compound & space group & case & functional & remark & result \\
\hline
amorphous In-Ga oxide (In:Ga = 1:2) & - & O atom (bonded to 2 In and 2 Ga; 2.89 Å from the defect) at an O vacancy (charge 0; the missing O was bonded to 2 In and 2 Ga; nearest metals Ga at 1.5 Å, In at 1.9 Å, In at 2.3 Å, Ga at 2.5 Å and Ga at 3.4 Å) & DFT (r2SCAN) & such values missed their lab check; a learned potential made the glass & ¹⁷O quadrupolar coupling constant C_Q 2.94 MHz; asymmetry ηQ of the quadrupole coupling tensor 0.11 \\
(100)-oriented orthorhombic HfO2 on amorphous Al2O3 & - & O atom (bonded to 3 Hf at 2.04 to 2.15 Å; 5.8 Å into the orthorhombic HfO2 from the interface) in a stack & hybrid DFT (HSE06) & one small model of the interface & ground-state IAO charge of O -0.78 e \\
gas-phase ion-pair formation e⁻ + InCl(OiPr) → In(OiPr)⁺ + Cl⁻ + e⁻ & - & - & PBE0-D3(BJ)//ωB97X-D3(BJ) & not checked against measurements & thermochemical threshold at 0 K 6.67 eV \\
antipolar orthorhombic Pbca HfO2 with a magnesium cation fraction of 3.12% and a compensating oxygen-vacancy concentration of 1.56% of O sites & - & clamped to the polar phase's (111) plane at +3% biaxial strain, in its own lowest orientation, one quasi-random Hf31MgO63 cell & DFT (r2SCAN) & not checked against measurements & shortest pseudocubic lattice parameter 5.089 angstrom; intermediate pseudocubic lattice parameter 5.123 angstrom; largest pseudocubic lattice parameter 5.302 angstrom \\
α-quartz SiO2 & P3221 & vacancy of Si, net spin 1 μB at charge -3 and 0 μB at charge -4, in a metastable form at charge -3 & HISS & an unsure charge correction; from an extrapolated curve; such values missed their lab check & lattice relaxation energy in charge state -3, starting from the relaxed structure of charge state -4 1.36 eV; SHR in charge state -3, from the geometry of charge state -4 27 \\
amorphous InGaZnO4 (a-InGaZnO4) & - & In atom (bonded to 5 O; to 4 O without the defect; 2.72 Å from the defect) at interstitial H (charge +1; as a hydroxyl; nearest metals Ga at 2.5 Å, Zn at 2.6 Å, Zn at 2.7 Å, In at 2.7 Å and Zn at 3.1 Å) & DFT (r2SCAN) & not checked against measurements; a learned potential made the glass; without the cell's charged background, about 0.2 eV higher per unit of positive charge; with the core hole its sign may differ & initial-state In 1s core-level binding energy shift relative to the In average in the defect-free film 0.76 eV; initial-state chemical shift of the In 1s XPS binding energy from the same atom's defect-free value 0.26 eV \\
HF/a-HfO2 (coverage 2.5 nm⁻², clean starting surface) & - & 1.20 nm² cell & r²SCAN+rVV10 & a rebuilt layer, which a real surface needn't reach; one patch of a glass that a learned potential made & Q_Bader (mean, before modification) of surface O that ends up bonded to 1 added H -1.28 e; q_O from Bader analysis, averaged over surface O with 1 bonded added H, after modification -1.30 e; mean d(O–Hf) of intact back bonds, pre-modification, surface O receiving 1 added H 1.980 angstrom; mean O–Hf back-bond length after modification, intact back bonds of surface O bonded to 1 added H 2.258 angstrom \\
gas-phase DEA pathway from RhH(PF3) to the fragment anion PF3⁻ and its neutral counterpart RhH & - & - & ωB97M-V//ωB97X-D3(BJ) & not checked against measurements; unsure, as CCSD(T) disagrees & thermochemical threshold at 0 K 2.27 eV \\